formula; symmetry; case; theory; remark; result; lab value
hexagonal Ag₃Ti; #194; under biaxial strain of -2% in the (0001) plane; r2SCAN-L; doubtful; average in-plane stress (tensile positive) -4.433 GPa; -
monoclinic Sr₂SiO₄; #11; -; rigid-ion Morse (force field); -; frequency of the lowest Γ-point optical mode (negative values denote imaginary frequencies) 43.72 1/cm; -
LuSc2InN; P4/mmm; -; AM05; -; volume per atom 18.2 Å^3/atom; -
tetragonal AlZnTa₂; #139; -; SevenNet-l3i5 (machine-learned potential); without LO-TO splitting; ω_max(Γ) 315 1/cm; -
γ-TeO2; P212121; +1.5% shear strain between [010] and [001]; HISS; -; calculated band gap 4.85 eV; unstrained TeO2 (α, P41212): optical gap = 3.75 eV
monoclinic ordered In₀.₅Al₀.₅Se; #15; -; PET-OMat-S (machine-learned potential); without LO-TO splitting; ω_max(Γ) 404 1/cm; -
Mg2Zn4S5Se; P3m1; -; DFT-PBEsol; -; average electron effective mass 0.17 m0; -
monoclinic YLa₂Cl₃; #12; -; HSE06+D3(BJ); -; "density of states within about 0.4 eV of the Fermi energy 0.470 states/eV per atom; highest Gamma-point phonon wavenumber of the calculated cell 274.9 1/cm"; -